## free-standing wurtzite (P6_3mc) ZnO(0001) slab with 3 cation layers, 2×2 cell, with 2 × (F⁻ added on the positive face and H⁺ added on the negative face) per 36 Å² cell
HSE06 on r2SCAN+rVV10 geometries results
remark: not checked against measurements; rough, as the bare film leaves this phase
reaction energy relative to the bare film per pair of charges added to the surfaces, with uptake of HF (negative if favorable): -1.457 eV

## a-InGaZnO (In:Ga:Zn = 1:3:6), O atom (bonded to 4 Zn; 3.80 Å from the defect) at interstitial H (charge -1; as H on metal; nearest metals Zn at 1.7 Å, Zn at 1.7 Å, Ga at 2.6 Å, Zn at 2.7 Å and Ga at 3.0 Å)
HSE06 on r2SCAN geometries results
remark: such values missed their lab check; a learned potential made the glass; usually not the lowest form at this charge
nuclear quadrupole coupling constant C_Q of ¹⁷O: 3.20 MHz

## YAG (yttrium aluminium garnet), Ta_i, with the pure elements as reservoirs
r2SCAN with HSE06 band edges results
remark: a lower state may be missing; an unsure finite-size correction; not checked against measurements
defect formation energy at mid-gap: 3.99 eV
thermodynamically stable charge state at E_F = E_VBM + E_g/2: 4 e

## gas-phase ion-pair formation e⁻ + Se(NHMe)2 → Se(NHMe)⁻ + NHMe⁺ (rearranged) + e⁻
CCSD(T)//ωB97X-D3(BJ) results
remark: not checked against measurements
thermochemical threshold E_th(0 K): 6.69 eV

## a-InGaZnO (In:Ga:Zn = 3:2:1), Ga atom (bonded to 5 O; to 4 O without the defect; 2.51 Å from the defect) at interstitial H (charge -1; as a hydroxyl; nearest metals Zn at 2.5 Å, Ga at 2.5 Å, In at 2.7 Å, In at 2.8 Å and Ga at 3.0 Å)
LAK on r2SCAN geometries results
remark: such values missed their lab check; a learned potential made the glass; metals trap two of the electrons, and in HSE06 such forms are almost never as stable as charge +1
C_Q (e²qQ/h) of ⁷¹Ga: -17.5 MHz

## an extra Tl atom in hydrogenated amorphous silicon carbonitride (SiCN:H) with 39% H, charge +1, Fermi level at mid-gap, mean over cells' lowest sites
DD-PBE0 on r2SCAN geometries results
remark: not checked against measurements; the glass is a bond-switching model; the glass settled further in some cells
solution energy with a gas-phase Tl atom as reference: -0.88 eV

## gaseous ZrMeF2, name: difluoro(methyl)zirconium
binary-encounter-Bethe (BEB) theory on Hartree-Fock orbitals with an ωB97M-V threshold results
remark: not checked against measurements; Hartree-Fock's electronic state may differ from DFT's
total electron ionization cross section at 8 eV: 0.0608 Å²
total electron ionization cross section at 10 eV: 0.346 Å²
total electron ionization cross section at 12 eV: 0.697 Å²
total electron ionization cross section at 15 eV: 1.32 Å²
total electron ionization cross section at 20 eV: 2.96 Å²
total electron ionization cross section at 30 eV: 5.65 Å²

## the gas-phase abstraction IrCl3 + H → IrCl2 + HCl
PBE0-D3(BJ)//ωB97X-D3(BJ) results
remark: the same calculation in ωB97M-V missed its lab check on activation energies; strong spin-orbit coupling is left out
enthalpic barrier on the quartet potential energy surface at 298 K with respect to infinitely separated reactants: -161.8 kJ mol⁻¹

## gaseous BN, name: boron mononitride
ωB97M-V//ωB97X-D3(BJ) results
nitrogen 2p content of the orbital containing the added electron in the relaxed negative ion: 68 %
boron 2p content of the orbital containing the added electron in the relaxed negative ion: 30 %
RMS radius of the excess-electron orbital in the relaxed anion: 1.2 Å

## a-InGaZnO (In:Ga:Zn = 2:1:1), In atom (bonded to 6 O; 3.82 Å from the defect) at an O vacancy holding one H (charge +1; as H on metal; the missing O was bonded to 3 In and 1 Ga; nearest metals In at 2.0 Å, Ga at 2.0 Å, In at 2.7 Å, In at 3.3 Å and Ga at 3.6 Å)
LAK on r2SCAN geometries results
remark: such values missed their lab check, which had only other elements; a learned potential made the glass
¹¹⁵In C_Q: -197 MHz

## gaseous SiH2(OMe)2⁺, doublet, cation of: dimethoxysilane
ωB97X-D3(BJ) results
Hirshfeld charge of the silicon atom: 0.59 e
Hirshfeld atomic charge of each terminal H bound to the Si centre: -0.01 e
minimum Hirshfeld charge of any OMe ligand: -0.01 e
most positive Hirshfeld partial charge on a single methoxide ligand: 0.45 e
unpaired spin population on silicon from Hirshfeld analysis: 0.04
unpaired spin population on each terminal H of the central Si from Hirshfeld analysis: 0.03

## wurtzite AlN with Lu on 16.7% of the cation sites, (0001) film at 0% biaxial strain, one quasi-random Al40Lu8N48 cell, lowest unconstrained path found for polarization reversal in 48 formula units
r2SCAN+rVV10 results
remark: not checked against measurements
energy barrier for polarization reversal: 77.0 meV per formula unit

## aqueous [BiCl3(H2O)3], octahedral, singlet
ωB97M-V/SMD//B3LYP-D4 with 12 explicit outer waters results
summed IAO partial charge of the outer waters: 0.15 e

## wurtzite-type GaN with lithium substituted on 8.33% and silicon on 16.7% of the cation sites, stress-free, one quasi-random Ga36Si8Li4N48 cell, single domain
r2SCAN+rVV10 results
remark: this method missed its lab check
d33 piezoelectric coefficient: 2.7 pm/V
d31 piezoelectric coefficient: -1.3 pm/V
d15 piezoelectric coefficient: -2.9 pm/V
piezoelectric strain coefficient d33,f of a laterally clamped film, along c: 2.08 pm/V

## W(110)/m-HfO2(010)/W(110) MIM structure with 5.6 added oxygen atoms per nm², O atom (bonded to 4 Hf at 2.06 to 2.57 Å; 4.3 Å into the monoclinic HfO2(010) from the electrode's outer plane) in a stack
PBEsol ΔSCF on r2SCAN geometries results
remark: atoms' shifts narrowly missed their lab check; one small model of the interface; the shift's zero is unsure by a few tenths of an eV
O 1s core-electron binding energy shift (ΔCEBE), zeroed at the mean 3 to 5.5 Å from the metal in the monoclinic HfO2(010) layer: 0.04 eV
ΔE_init(O 1s) relative to the mean binding energy 3–5.5 Å from the metal in monoclinic HfO2(010): 0.06 eV
final-state component of ΔE_B(O 1s) relative to the average over sites 3–5.5 Å from the metal in monoclinic HfO2(010): -0.02 eV

## the reaction CHCO* → CHC* + O* on Mo(321)
rev-vdW-DF2 results
length of the breaking C-O bond in the transition state: 1.70 Å
modulus of the imaginary harmonic frequency of the transition structure on a rigid slab: 490 1/cm
net charge on the adsorbate at the saddle point (Bader partitioning): -1.85 e
zero-point energy contribution to the forward activation barrier: -0.06 eV